First-principles data

a-InGaO (In:Ga = 1:1), In atom (bonded to 5 O; 2.07 Å from the defect) at an O vacancy (charge +2; the missing O was bonded to 1 In and 2 Ga; nearest metals Ga at 1.7 Å, Ga at 1.8 Å, In at 2.1 Å, Ga at 3.0 Å and Ga at 3.2 Å) / LAK on r²SCAN geometries (remark: such values missed their lab check, which had only other elements; a learned potential made the glass) / ¹¹⁵In NMR quadrupolar coupling parameter C_Q -295 MHz
hexagonal Pt₂Si₃ [P6₃/mmc], r2SCAN-optimized geometry / PBEsol / ρλ along the a axis at constant λ 11.5 ×10⁻¹⁶ Ω m² / product of bulk resistivity and electron mean free path for current along c, with constant mean free path 18.5 ×10⁻¹⁶ Ω m² / resistivity × mean free path (constant MFP, based on direction-averaged conductivity) 13.2 ×10⁻¹⁶ Ω m²
Cu [Fm-3m], free-standing 0.61 nm diameter [100] nanowire, 9 atoms per repeat / PBEsol on rescaled r²SCAN geometries (remark: not checked against measurements) / excess energy with respect to bulk at 0 K 0.977 eV per atom / (E − E_bulk)/A at 0 K (A the nominal surface area) 2.09 J/m^2
beta-Ga₂O₃, vacancy–tin complex (V(Ga)–Sn(Ga)), charge -2, on the Ga site with 4 O at 1.84 to 1.87 Å, atom: O with 3 Ga at 1.89 to 1.94 Å, 2.0 Å from the defect / HSE06 ΔSCF on r²SCAN geometries (remark: such values missed their lab check) / oxygen 1s core-electron binding energy minus its value at the same site in the defect-free lattice -1.92 eV / O 1s BE shift referenced to the mean over O sites in the pristine host -1.82 eV
gas-phase dissociation Zr(OiPr)⁻ → Zr⁻ + OiPr / ωB97M-V//ωB97X-D3(BJ) (remark: not checked against measurements; an atom's spin-orbit lowering may be too small) / 0 K dissociation energy 4.88 eV
dissociation of HOCH₂CH₂OH into HOCHCH₂OH and H in the gas phase, parent molecule: ethylene glycol / B2GP-PLYP-D3(BJ)//ωB97X-D3(BJ) (remark: not checked against measurements) / D_0 3.91 eV
bare (101̄0) face of AlN, surface N atom (bonded to 2 Al, and to Mo of the adsorbate; 0.2 Å above the adsorbate-free surface's top heavy atom) beside reacted MoO2Cl2 (split into ClMoO2 (on Al and N) and Cl (on Al)), 1.08 nm⁻² coverage / HSE06 ΔSCF on r²SCAN+rVV10 geometries (remark: its lab check passed, but had no case like this; other products may be lower) / N 1s XPS binding energy referred to the vacuum level of the surface before adsorption and calibrated to a single measured peak 401.52 eV / N 1s relative binding energy (substrate line set to zero) 0.39 eV
the reaction Al(acac)(CH3)* → Al(acac)* + CH3* on Rh(111), acac: acetylacetonate / rev-vdW-DF2 (remark: this method missed its lab check) / activation energy from the adsorbed reactant 0.67 eV
bare Al₀.₂₅Ga₀.₇₅N(101̄0) surface, reaction NH3(g) → NH2* + H* (dissociative adsorption; NH2 goes to the Ga atom and H to the N atom) at two bonded surface atoms (bare Ga and bare N), slab model with a 1.29 nm² lateral cell / ωB97M-V//r²SCAN+rVV10 (remark: r2SCAN+rVV10 missed its lab check on barriers; one random arrangement of the alloy) / ΔE‡ measured from the infinitely separated reactants -0.71 eV / activation energy of the reverse reaction 1.48 eV
gaseous IrI(CO)⁻, doublet, anion of: carbonyliodoiridium / ωB97X-D3(BJ) / q_Hirshfeld(Ir) -0.25 e / q_Hirshfeld(I) -0.46 e / Hirshfeld fragment charge of CO -0.29 e / integrated spin density on the Ir atom (Hirshfeld partitioning) 1.04 / integrated spin density on the I atom (Hirshfeld partitioning) 0.01 / Hirshfeld ρs(CO ligand) -0.05
Si, hydrogen–carbon complex (Hᵢ–C(Si)), charge 0, spin 1/2, about C3v symmetry, nucleus: Si with 4 Si at 2.34 to 2.36 Å, 3.55 Å from the atom with the most spin, mean of 3 alike / PBEsol on HSE06 geometries (remark: the isotropic part lacks core polarization) / ²⁹Si a_iso -28.8 MHz / anisotropic ²⁹Si hyperfine constant b (A∥ = a + 2b) -2.84 MHz
a-InGaZnO₄ at a low density of 4.75 g/cm³, O atom (bonded to 1 In, 1 Ga and 1 Zn at 1.85 to 2.02 Å), melt-quench model no. 6, without defects / HSE06 on r²SCAN geometries (remark: such values missed their lab check; a learned potential made the glass) / nuclear quadrupole coupling constant C_Q of ¹⁷O 5.78 MHz
adsorbed CH₃CH(CH₃)NCH on Si-terminated CoSi₂(111) / rev-vdW-DF2 (remark: this method missed its lab check) / ΔEf (vs. CH₄(g), NH₃(g), H₂(g)) 2.83 eV
α-cristobalite SiO₂(101) surface with 4.9 single silanol groups per nm², band of the Hf-Cl stretch of Cl bonded to Hf (the higher in wavenumber of 2 such; one mode per cell) at the reacting site after the step O-HfCl3* + N2H4 → O-HfCl2(NHNH2)* + HCl (earlier: HfCl4 binds at O-H and loses Cl as HCl), computational cell 1.6 nm² in area / PBEsol (remark: not checked against measurements; the product may have lower forms; less sure, as it couples to atoms that were held; rough, from few k-points) / in-plane IR intensity per cell (x + y) 47 km/mol
V_O in amorphous In-Ga-Zn-O (In:Ga:Zn = 3:1:2 at. ratio), averaged across sites / HSE06 (remark: a learned potential made the glass; probably too shallow; leaves out levels buried in the valence band, so may be too shallow; some of its traps are shallow in r2SCAN, and may ionise in a larger cell) / EKS − E_CBM for the filled defect level, q = 0 -0.99 eV
a free-standing (100) film of 6 cation layers cut from monoclinic (P21/c) ZrO2, with 1 × (O added as a peroxide) on each face per 28 Å² cell / one-shot HSE06 on r²SCAN+rVV10 orbitals and geometries (remark: not checked against measurements) / surface energy γ (mean of both faces, relative to the crystal and free O2 at 0 K) 1.97 J/m^2 / formation energy relative to monoclinic P21/c bulk and gas-phase O₂ at 0 K 568.7 meV per cation / oxygen adsorption energy E_ads per adatom in the peroxo configuration, with respect to the clean film and O₂ (exothermic if negative) 0.601 eV / ΔIP vs. bare film (bulk VBM reference, mean of both surfaces) 0.11 eV
gaseous AlMe(NH2)2⁺, doublet, cation of: diamido(methyl)aluminium / ωB97X-D3(BJ) / distance between Al and C 1.911 Å / shortest central atom–ligand distance d(Al–N) 1.750 Å / largest Al–N separation between centre and ligand 1.951 Å / smallest C–Al–N valence angle 117 deg / θ_max(C–Al–N) 142 deg / angle N-Al-N 102 deg
Cu interstitial in a-Hf₂Si₂O₅N₂, total cell charge 0, mean over cells of the lowest-energy site / DD-PBE0 on r²SCAN geometries (remark: not checked against measurements; a learned potential made the glass; charge or spin leaves the guest in some cells) / insertion energy relative to an isolated Cu atom -1.14 eV
gaseous c-C4H8, name: cyclobutane / B2GP-PLYP-D3(BJ)//ωB97X-D3(BJ) / ionization energy without geometry relaxation 10.89 eV / IE_ad 9.61 eV
gaseous Si(NCO)2, name: bis(isocyanato)silicon / ωB97M-V//ωB97X-D3(BJ) / E(cation, optimized) − E(cation, neutral geometry) -0.54 eV / energy of the optimised anion relative to the vertically formed anion -0.27 eV
oxygen vacancy in amorphous In–Zn–O (In:Zn = 2:1), electron chemical potential at the CBM, 23 sampled sites that can bind excess electrons / DD-PBE0 (remark: a learned potential made the glass; not checked against measurements) / fraction of sites for which q = +2 is the stable charge state 65 % / fraction of sites for which q = 0 is the stable charge state 35 %
argutite (GeO₂), oxygen divacancy (V(O)–V(O)), charge +2, atom: O with 3 Ge at 1.76 to 1.87 Å, 3.9 Å from the defect / PBEsol ΔSCF on r²SCAN geometries (remark: such values missed their lab check) / O 1s core-level binding energy shift from the defect-free crystal 1.11 eV
[Fe(NH₃)₃(OH)(H₂O)₂]2+ in water, octahedral, S = 5/2 / B3LYP-D4/C-PCM with 12 explicit outer waters / Fe–NH₃ distance (mean) 2.157 Å / mean bond length ⟨Fe–OH⟩ 1.908 Å / Fe–water bond distance (avg.) 2.115 Å / number of H-bonds donated to outer-shell waters 9 / total number of HBs accepted from the outer solvating waters 3
gas-phase dissociation AlCl2(Me-amd) → AlCl(Me-amd) + Cl, Me-amd: N,N'-dimethylacetamidinato / ωB97M-V//ωB97X-D3(BJ) (remark: not checked against measurements) / D_0 5.46 eV